r2SCAN+rVV10//rev-vdW-DF2 predicts that the reaction SiH4* + I* → SiH3* + HI* on Si-terminated TaSi2(10-12) precovered with 6.5 I per nm² (1.53 nm² cell) (remark: the same calculation in rev-vdW-DF2 missed its lab check on clean surfaces' barriers; the surface itself rearranges; an adsorbed state may be short-lived; the layer rearranges into a higher form than its reference, and a lower one may exist; the barrier may be far too high, as the path may not begin at the reactant's lowest pose; the search may have missed a lower arrangement of the layer) has an activation barrier for the back reaction starting from separately adsorbed products of 0.73 eV.
optB88-vdW//rev-vdW-DF2 predicts that the surface reaction Si2H6(ads) → 2 SiH3(ads) on Si-terminated tetragonal MoSi2(112) with 6.5 Br per nm² coadsorbed (1.24 nm² cell) (remark: the same calculation in rev-vdW-DF2 missed its lab check on clean surfaces' barriers; the surface itself rearranges; the layer rearranges into a higher form than its reference, and a lower one may exist; the layer has a lower arrangement that the search missed; DFT didn't follow the whole path) has an activation barrier for the back reaction starting from separately adsorbed products of 1.69 eV.
r2SCAN+rVV10//rev-vdW-DF2 predicts that the reaction CHC* → CH* + C* on Ru/Si-terminated CsCl-type RuSi(110) precovered with 14.4 Si per nm² (0.97 nm² cell) (remark: the same calculation in rev-vdW-DF2 missed its lab check on clean surfaces' barriers; the surface itself rearranges; an adsorbed state may be short-lived) has an activation barrier for the back reaction starting from separately adsorbed products of 2.80 eV.
RPBE//rev-vdW-DF2 predicts that MoOBr* scission to MoBr* + O* on Si-terminated Mo3Si (110) precovered by 8.9 O nm⁻² (1.35 nm² cell) (remark: the surface itself rearranges; the layer rearranges into a lower form than its reference; the layer has a lower arrangement that the search missed; the layer rearranges into a higher form than its reference, and a lower one may exist) has an activation barrier for the back reaction starting from separately adsorbed products of 0.87 eV.
r2SCAN+rVV10//rev-vdW-DF2 predicts that the reaction NiCl2* → NiCl* + Cl* on Ni-terminated δ-Ni2Si(100) (axes b < a < c) precovered with 7.6 CH3 per nm² (1.05 nm² cell) (remark: the same calculation in rev-vdW-DF2 missed its lab check on clean surfaces' barriers; the surface itself rearranges; the layer rearranges into a higher form than its reference, and a lower one may exist; the saddle has no imaginary mode on a rigid slab; the search may have missed a lower arrangement of the layer) has an activation barrier for the back reaction starting from separately adsorbed products of 0.63 eV.
r2SCAN+rVV10//rev-vdW-DF2 predicts that the reaction Si3H8* → SiH3SiHSiH3* + H* on Co/Si-terminated CoSi(100) precovered with 2.6 acac per nm² (1.56 nm² cell, acac: acetylacetonate) (remark: the same calculation in rev-vdW-DF2 missed its lab check on clean surfaces' barriers; the slab's lower magnetic state isn't used) has an activation barrier for the back reaction starting from separately adsorbed products of 0.34 eV and an Ea,app (from the gas-phase reactant) of -1.67 eV.
r2SCAN+rVV10//rev-vdW-DF2 gives the reaction W(cyclo[CCHCHCHCHCH])* → W* + cyclo[CCHCHCHCHCH]* on Si-terminated tetragonal WSi2(112) precovered with 14.5 Si per nm² (1.24 nm² cell) (remark: the same calculation in rev-vdW-DF2 missed its lab check on clean surfaces' barriers; an adsorbed state may be short-lived; the surface itself rearranges; the layer rearranges into a lower form than its reference; the search may have missed a lower arrangement of the layer) an activation barrier for the back reaction starting from separately adsorbed products of 0.99 eV.
optB88-vdW//rev-vdW-DF2 gives *NH3 → *NH2 + *H on CO*-precovered Mo(110), 12.5 CO* nm⁻² (1.12 nm² cell) (remark: the same calculation in rev-vdW-DF2 missed its lab check on clean surfaces' barriers) an activation barrier for the back reaction starting from separately adsorbed products of 1.13 eV.
RPBE//rev-vdW-DF2 predicts that the reaction CO* → C* + O* on Ni/Si-terminated NiSi(111) precovered with 8.6 CO per nm² (1.16 nm² cell) (remark: the surface itself rearranges; the layer rearranges into a higher form than its reference, and a lower one may exist; the barrier may be far too high, as the path may not begin at the reactant's lowest pose) has an activation barrier for the back reaction starting from separately adsorbed products of 2.53 eV.
r2SCAN+rVV10//rev-vdW-DF2 predicts that the reaction Ir(CH2CHCH2)* → Ir(CH2CHCH)* + H* on Si-terminated IrSi(011) (axes b < a < c) precovered with 15.3 Si per nm² (1.57 nm² cell) (remark: the same calculation in rev-vdW-DF2 missed its lab check on clean surfaces' barriers; the surface itself rearranges; the layer is metastable) has an activation barrier for the back reaction starting from separately adsorbed products of 2.24 eV.
optB88-vdW//rev-vdW-DF2 gives the reaction SiH3Cl* → SiH3* + Cl* on Si-terminated MnP-type RhSi(011) (axes b < a < c) precovered with 4.4 CH2CHCH2 per nm² (1.58 nm² cell) (remark: the same calculation in rev-vdW-DF2 missed its lab check on clean surfaces' barriers; the layer rearranges into a higher form than its reference, and a lower one may exist; the path may rise further; only an estimate, as no saddle converged) an activation barrier for the back reaction starting from separately adsorbed products of 1.52 eV and an Ea,app (from the gas-phase reactant) of 1.01 eV.
optB88-vdW//rev-vdW-DF2 predicts that the surface reaction Si3H8(a) → SiH3SiH2(a) + SiH3(a) on Si-terminated NiSi2(111) with Ni preadsorbed at 15.6 atoms nm⁻² (1.15 nm² cell) (remark: the same calculation in rev-vdW-DF2 missed its lab check on clean surfaces' barriers; the barrier may be far too high, as the path may not begin at the reactant's lowest pose; the saddle is mainly another motion than the bond's breaking) has an activation barrier for the back reaction starting from separately adsorbed products of 1.60 eV and an Ea,app (from the gas-phase reactant) of -2.10 eV.